Simulation summary

Si, Y_i defect, charge +1, spin 1, about C3v symmetry, nucleus: Si with 4 Si at 2.34 to 2.54 Å and 1 Y at 2.82 Å, 2.82 Å from the atom with the most spin, mean of 3 alike
functional: DD-PBE0 on HSE06 geometries
remark: the ground state is unsure; the isotropic part lacks core polarization
isotropic ²⁹Si hyperfine parameter A_iso: 2.11 MHz
anisotropic ²⁹Si hyperfine constant b (A∥ = a + 2b): -1.82 MHz

4H-SiC (P63mc), Cl on C's site next to a vacancy of Si, 4H polytype, charge +1, spin 1, on the hexagonal site of Si and the quasi-cubic site of C, about Cs symmetry, nucleus: Si with 4 C at 1.82 to 1.91 Å, 4.52 Å from the atom with the most spin
functional: DD-PBE0 on HSE06 geometries
remark: the isotropic part lacks core polarization
isotropic ²⁹Si hyperfine parameter A_iso: 9.41 MHz
anisotropic ²⁹Si hyperfine constant b (A∥ = a + 2b): -0.81 MHz

β-Si3N4, P_Si defect, charge -2, spin 1/2, about C1 symmetry, nucleus: Si with 4 N at 1.72 to 1.75 Å, 2.89 Å from the atom with the most spin, mean of 2 alike
functional: HSE06
remark: this charge is never the stable one; the isotropic part lacks core polarization
isotropic ²⁹Si hyperfine parameter A_iso: -32.7 MHz
anisotropic ²⁹Si hyperfine constant b (A∥ = a + 2b): -1.95 MHz

Si2N2O (Cmc2_1), V_Si defect, charge +1, spin 1/2, about C1 symmetry, nucleus: Si with 1 O at 1.62 Å and 3 N at 1.72 to 1.73 Å, 4.3 Å from the atom with the most spin
functional: HSE06
remark: the state is in doubt; the isotropic part lacks core polarization
isotropic ²⁹Si hyperfine parameter A_iso: 1.23 MHz
anisotropic ²⁹Si hyperfine constant b (A∥ = a + 2b): -0.14 MHz

quartz (SiO2) (P3_221), B_Si-Cu_i pair, charge +1, spin 1/2, about C1 symmetry, nucleus: Si with 4 O at 1.58 to 1.65 Å, 2.78 Å from the atom with the most spin
functional: HSE06
remark: the isotropic part lacks core polarization
isotropic ²⁹Si hyperfine parameter A_iso: 3.04 MHz
anisotropic ²⁹Si hyperfine constant b (A∥ = a + 2b): 0.61 MHz